Calculations on the gas-phase reaction WF6 + Si(NH2)4 → W(NH2)F5 + SiF(NH2)3 (second reactant: a molecular model of an amino group; surface modeled: silicon nitride) with PBE0-D3(BJ)//ωB97X-D3(BJ) (remark: not checked against measurements) yield a 298 K reaction enthalpy of -47.4 kJ mol⁻¹. With ωB97M-V/C-PCM//B3LYP-D4, we obtain for the aqueous cleavage of the B-N bond of B(NH2)(OH)-NHB(NH2)2 (a cluster model of boron nitride) by HF2⁻ (associative attack at 1 molar etchant, with 3 more water molecules included explicitly) (remark: this method missed its lab check) a ΔG‡ at 25 °C (maximum rise in G from the reactants or any prior minimum) of 67.1 kJ mol⁻¹ and a common logarithm of the transition-state theory (TST) rate per bond per second in 1 molar etchant at 25 °C of 1.0. Calculations on the gas-phase dissociation InMe3(py)⁻ → InMe3⁻ + pyridine (py: pyridine) with ωB97M-V//ωB97X-D3(BJ) (remark: not checked against measurements) yield an energy change on dissociation at 0 K of 1.06 eV. With DFT (r2SCAN), we obtain for an In atom (bonded to 5 O; to 6 O without the defect; 2.33 Å from the defect) at an O vacancy (charge 0; the missing O was bonded to 1 In and 2 Ga; nearest metals Ga at 1.5 Å, Ga at 1.6 Å, In at 2.3 Å, In at 3.5 Å and Ga at 3.6 Å) in amorphous ternary oxide containing indium and gallium in a mole ratio of 1 to 1 (remark: not checked against measurements; a learned potential made the glass; includes a lasting rearrangement of the glass; with the core hole its sign may differ) an initial-state contribution to the In 1s binding energy shift from the average over In atoms in the defect-free film of 0.15 eV and an initial-state In 1s core-level binding energy shift relative to the same atom in the defect-free structure of 0.47 eV. Calculations on CH3NH* decomposition to CH3* + NH* on an Ni-terminated δ-Ni2Si(100) slab with axes labelled so that b < a < c with r2SCAN+rVV10//rev-vdW-DF2 (remark: not checked against measurements) yield a reaction energy with each species adsorbed separately of 0.21 eV. Calculations on the reaction N-H* + SiHCl3 → N-SiCl3* + H2 (first ligand exchange) on β-Si3N4(0001) with 6.0 NH2 and 6.0 NH per nm² (1.50 nm² cell) with r2SCAN+rVV10 yield a final-state Si–N bond length (new bond) of 1.66 angstrom and a final-state H–N bond length (new bond) of 1.03 angstrom. Calculations on the (001) face of TiSi in Pnma (outer planes as cut: Si/Ti/Ti/Si at depths of 0.0/0.1/1.4/1.5 Å, axes: 6.5 × 3.6 × 5.0 Å) with optB88-vdW//rev-vdW-DF2 (remark: not checked against measurements) yield a γ_surf of 2.50 J/m². Calculations on the Cl-loss channel forming MoOCl⁻ in DEA to gaseous MoOCl2 with ωB97M-V//ωB97X-D3(BJ) (remark: not checked against measurements; a ground state's spin is unsure) yield a 0 K thermochemical threshold energy of 2.88 eV. With r2SCAN ΔSCF, we obtain for a Ga atom (with a share of the trapped electrons; neighbours O at 1.89, 2.01 and 2.06 Å; nearest metal Ga at 2.63 Å; 1.43 Å from the defect) at an O vacancy (charge 0; the missing O was bonded to 2 Ga and 1 Zn; nearest metals Ga at 1.4 Å, Ga at 1.5 Å, Zn at 2.1 Å, Ga at 2.8 Å and Ga at 3.7 Å) in a-In–Ga–Zn–O with cation ratio In:Ga:Zn = 2:1:1 (remark: not checked against measurements; a learned potential made the glass) a XPS chemical shift ΔEb of the Ga 2p level relative to its mean in the defect-free film of -0.07 eV. Calculations on Sn3Zr5C in P63/mcm (DFT-r2SCAN optimised crystal structure) with LAK yield a Fermi velocity averaged over the Fermi surface of 3.15 ×10⁵ m/s. Calculations on an O atom (bonded to 1 In, 2 Ga and 1 Zn; to 2 Ga and 1 Zn without the defect; 2.27 Å from the defect) at interstitial H (charge -1; as H on metal; nearest metals Ga at 1.7 Å, In at 1.9 Å, In at 3.0 Å, Ga at 3.0 Å and In at 3.2 Å) in a-In–Ga–Zn–O with cation ratio In:Ga:Zn = 2:1:2 with DFT (r2SCAN) (remark: not checked against measurements; a learned potential made the glass; usually not the lowest form at this charge; without the cell's charged background, about 0.2 eV higher per unit of positive charge; with the core hole its sign may differ) yield an initial-state contribution to the O 1s binding energy shift from the average over O atoms in the defect-free film of -0.01 eV and an initial-state O 1s core-level binding energy shift relative to the same atom in the defect-free structure of -0.12 eV. With DFT (r2SCAN), we obtain for the Ga self-interstitial (Ga_i) in beta-Ga2O3 in C2/m (total magnetic moment 1 μB for q = +2 and 0 μB for q = +1) (remark: one charge is never the lowest (negative U); from an extrapolated curve; such values missed their lab check) a relaxation energy in charge state +1, from the equilibrium geometry of charge state +2 of 0.70 eV and a Huang–Rhys S of the final charge state +1 after a vertical transition at the geometry of charge state +2 of 17. Calculations on the gas-phase dissociative electron attachment e⁻ + Zr(MeCp)2Me(OMe) → Zr(MeCp)2(OMe)⁻ + CH3 with PBE0-D3(BJ)//ωB97X-D3(BJ) (remark: not checked against measurements) yield a 0 K thermochemical threshold energy of 2.35 eV. With B2GP-PLYP-D3(BJ)//ωB97X-D3(BJ), we obtain for the gas-phase ion-pair formation e⁻ + Ta(OMe)3 → Ta(OMe)2⁺ + OCH3⁻ + e⁻ (remark: not checked against measurements; a ground state's spin is unsure) a 0 K thermochemical threshold energy of 9.92 eV. Calculations on the etch step (*O)3SnF + HCl(g) → (*O)2SnClF···*OH (HCl adding across the Sn-O back bond; Sn in place of the reacting Si atom) on (101) surface of α-cristobalite SiO2 with a single-silanol density of 4.9 nm⁻² (cell area 1.63 nm²) with r2SCAN+rVV10 yield a Δμ⊥ per cell (initial surface → adsorbed products, outward positive) of -0.07 e Å. With r2SCAN + a Boltzmann size-effect model, we obtain for hcp Pb in P63/mmc ((10-10) top surface, current along [-12-10], single crystal with fully diffuse surfaces) (remark: the phonons aren't converged; the lattice has imaginary phonons at 295 K in one or more functionals) a thin-film resistivity at 295 K and 5 nm thickness of 38.4 uOhm cm, a thin-film resistivity at 295 K and 10 nm thickness of 32.6 uOhm cm and a thin-film resistivity at 295 K and 20 nm thickness of 29.9 uOhm cm.